TaZrC₂ (P3m1, No. 156), neutral Zr-on-Ta antisite (Zr(Ta)) (site 1 of 3), periodic cell with 36 atoms by DFT-r2SCAN -> density of states within about 0.4 eV of the Fermi level 0.248 states/eV per atom